Calculated properties

Within HSE06@PBE, a (100) slab of AlGa$_2$N$_3$ (Cmc2$_1$, No. 36) (14.2 Å thick film) is found to have an E$_{vac}$ − E$_{CBM}$ of 3.18 eV.

Within OFR2, a (110) slab of KLiZnO$_2$ (C2/m, No. 12) (9.4 Å thick film) is found to have an E$_{vac}$ − E$_{CBM}$ of 1.76 eV.

An isolated sheet of ULi2Br6 (P-31c) (N = 2 layers) was studied in LDA+U (remark: not the ground state), where its E$_{vac}$ − E$_{CBM}$ equals 4.98 eV.

A two-dimensional structure of CoSb$_2$F$_{12}$ (P-1, No. 2) (1L) was studied in r2SCAN meta-GGA, where its E$_{vac}$ − E$_{CBM}$ equals 6.37 eV.

Within rev-vdW-DF2, a sheet of SrGe2P2 (R-3m) (1 layer) is found to have an E$_{vac}$ − E$_{CBM}$ of 3.93 eV.

A (010) slab of ordered Mg$_{0.5}$Zn$_{0.5}$Te (Pna2$_1$, No. 33) (13.3 Å thick film) was studied in DFT (PBEsol), where its E$_{vac}$ − E$_{CBM}$ equals 3.34 eV.

The (010) surface of Mg2CdO3 (Cc) (10.1 Å film) was studied in HSE06 hybrid DFT, where its E$_{vac}$ − E$_{CBM}$ equals 3.14 eV.

A (10-10) slab of Ca$_3$STe$_2$ (P6$_3$/mmc, No. 194) (7.3 Å thick film) was studied in HSE06 hybrid DFT (remark: doubtful: the cells may differ in a second way, such as a distortion that only some of them made, so their differences needn't come from the stated change), where its E$_{vac}$ − E$_{CBM}$ equals 3.11 eV.